Calculated properties

[rev-vdW-DF2] cleavage of Si3H8* into SiH3SiHSiH3* and H* on CoSi(100) with Co/Si termination and 1.9 preadsorbed Cp per nm², 1.56 nm² of surface per periodic cell (remark: not checked against measurements; an adsorbate has partly split; an adsorbed state may be short-lived; it may split as it lands): reaction energy relative to isolated adsorbed species, without coadsorbate interactions = -0.48 eV
[r2SCAN+rVV10//rev-vdW-DF2] Al(CH3)2ClI* → Al(CH3)2I* + Cl* step on a θ-CuAl2(101) slab with mixed Al/Cu termination (remark: this method puts whole depositions too far uphill; an adsorbate has partly split): reaction energy relative to isolated adsorbed species, without coadsorbate interactions = -0.36 eV
[rev-vdW-DF2] Cl–H bond scission in HCl* to give Cl* and H* on Si-terminated tetragonal WSi2(112) in the presence of 7.2 preadsorbed N per nm², 1.24 nm² of surface per periodic cell (remark: not checked against measurements; the surface itself rearranges; an adsorbed state may be short-lived): reaction energy relative to isolated adsorbed species, without coadsorbate interactions = -1.81 eV
[RPBE//r2SCAN+rVV10] bare GaN(10-10) surface, reaction H2O(g) → OH* + H* (dissociative adsorption; OH goes to the Ga atom and H to the N atom) at two top atoms that face each other across a trough (bare Ga and bare N), cell cross-section 1.32 nm² parallel to the surface (remark: not checked against measurements): energy change on going from the separated reactants to the product = -1.55 eV
[r2SCAN+rVV10//rev-vdW-DF2] AlF2–Cl bond-breaking step AlClF2* → AlF2* + Cl* on Al-terminated D023-ZrAl3(110) (remark: this method puts whole depositions too far uphill): reaction energy relative to isolated adsorbed species, without coadsorbate interactions = 0.25 eV
[RPBE//rev-vdW-DF2] the reaction SiH2I2* → SiHI2* + H* on Si-terminated NbSi2(10-12) precovered with 5.2 I per nm², 1.53 nm² cell (remark: not checked against measurements; the surface itself rearranges): reaction energy relative to isolated adsorbed species, without coadsorbate interactions = 0.08 eV
[RPBE//rev-vdW-DF2] surface step CCHCHCHCC* + O* → CCCHCHCC* + OH* on the (100) face of iridium (remark: not checked against measurements): reaction energy relative to isolated adsorbed species, without coadsorbate interactions = -0.34 eV
[optB88-vdW//rev-vdW-DF2] the reaction AlH(CH3)2* → AlH(CH3)* + CH3* on Al/Ni-terminated NiAl(110) precovered with 7.5 CH3 per nm², 0.94 nm² cell (remark: this method puts whole depositions too far uphill; the layer rearranges into a lower form than its reference; an adsorbed state may be short-lived): reaction energy relative to isolated adsorbed species, without coadsorbate interactions = -0.29 eV
[RPBE//r2SCAN+rVV10] (110) surface of molybdenum carrying 8.0 F per nm² on the terrace, etch step *MoF5 + *F → MoF6(g) (the Mo is an adatom, and takes F from the terrace), simulation cell with a 1.12 nm² cross-section parallel to the surface (remark: not checked against measurements): overall reaction energy to the desorbed products = 2.16 eV
[HSE06-D3(BJ)//r2SCAN+rVV10 with a ωB97M-V cluster correction] Si(110) with a monolayer of H (one on each outermost Si atom), etch step (*Si)Si(OH)3 + H2O(g) → *SiH + Si(OH)4(g) (H2O breaking the last Si-Si back bond; once the site has reacted with 2 H2O), computational cell spanning 1.25 nm² in the surface plane (remark: not checked against measurements; may include the relief of strain in an etched pit): ΔE_rxn with reactants and products at infinite separation = -2.47 eV, relative energy of the adsorbed product state (separated reactants = 0) = -2.87 eV, E_des of the gaseous product = 0.41 eV
[optB88-vdW//rev-vdW-DF2] reaction Hf(CH3O)(MeCp)(CH3)* → Hf(MeCp)(CH3)* + CH3O* on Si-terminated HfSi(210) (axes b < c < a) (remark: this method puts whole depositions too far uphill): reaction energy relative to isolated adsorbed species, without coadsorbate interactions = 0.64 eV
[optB88-vdW//rev-vdW-DF2] the reaction HCOOH* → HCOO* + H* on Rh(211) precovered with 1.7 (EtCp) per nm², 1.78 nm² cell (remark: not checked against measurements): reaction energy relative to isolated adsorbed species, without coadsorbate interactions = -0.91 eV